Calculated properties

CeRu2Si2 [I4/mmm], -1% isotropic strain within the (001) plane
functional: DFT (PBEsol)
a-axis length: 4.113 angstrom
unit-cell edge length c: 9.676 angstrom
theoretical density: 8.084 g/cm3
nearest-neighbor distance averaged over all atoms: 2.523 angstrom
smallest first-neighbour distance of ruthenium: 2.361 angstrom
longest Ru bond length in the first coordination shell: 2.361 angstrom
observed: unstrained CeRu2Si2 (ThCr2Si2 type, I4/mmm): a = 4.192, c = 9.78 Å

ordered Ge0.5Si2.5N4 [R-3m]
functional: DFT (PBE)
a-axis length: 5.561 angstrom
unit-cell edge length c: 13.69 angstrom
theoretical density: 4.418 g/cm3
nearest-neighbor distance averaged over all atoms: 1.828 angstrom
smallest first-neighbour distance of nitrogen: 1.787 angstrom
longest N bond length in the first coordination shell: 1.965 angstrom